DFT results

Fe$_{3}$CoPt$_{4}$Ag$_{4}$ intermetallic (Pmm2), cell parameters taken from Fe$_{3}$CoPt$_{4}$Ni$_{4}$ by DFT-PBEsol => near-Fermi-level density of states (DOS, window half-width ≈ 0.4 eV) 0.833 states/eV per atom, spin polarisation of the electronic states near the Fermi level -59.54 %, largest local magnetic moment (spin contribution) 3.041 Bohr magnetons
Pr3InC (Pm-3m) by DFT-PBE => formation energy from the elements -0.40 eV/atom
GeO, two-dimensional structure by DFT-PBE => ionization potential 5.57 eV
Mn3Pt3SbP2 (P-6) by MACE-MPA-0 (machine-learned potential) => min. optical phonon freq. at Γ (imag. as negative) 39.09 cm-1
TlScS2 (P63/mmc), +2% biaxial strain in the (0001) plane, other dimensions held by DFT-PBEsol => strain energy 6.917 meV/atom, average in-plane stress (σ$_{xx}$ + σ$_{yy}$)/2 (tensile > 0) 2.400 GPa
MgTiO$_{3}$ (magnesium titanium oxide) (R3m) by mBJ => effective mass of electrons 1.36 mₑ
Bi2Te3, sheet, -1% biaxial strain in its plane by DFT-PBE => average nearest-neighbour interatomic distance 3.114 Å, thickness d from the bottommost to the topmost atom 7.649 Å, distance from bismuth to the closest atom in its first coordination shell 3.074 Å, distance from Bi to its farthest first-shell neighbor 3.277 Å
Ni$_{3}$Ag$_{3}$Sn$_{2}$ intermetallic (Pm) by DFT-PBE => average nearest-neighbor distance at the 12-coordinate Ag site 2.885 Å
ScBiFe$_{2}$O$_{6}$ (scandium bismuth iron oxide) (P4/mmm) by DFT-PBE (remark: doubtful: it includes the strain energy of another functional's geometry) => formation energy from the elements -1.37 eV/atom
ZrTiSe$_{4}$ (zirconium titanium selenide), two-dimensional structure by revPBE => electron work function 5.27 eV
alpha-Si$_{3}$N$_{4}$ (P31c), strained +5.4% in shear between [0001] and [1$\bar{1}$00] by GFN1-xTB (tight binding) (remark: doubtful) => hole effective mass m$_{h}$* harmonically averaged over directions 2.538 mₑ
B4 MgO, +2.25% equibiaxial strain in (0001), other strain components zero by HSE03 => theoretical band-gap energy 4.42 eV [expt.: unstrained MgO (rocksalt, Fm-3m): band gap = 7.5 eV (direct)]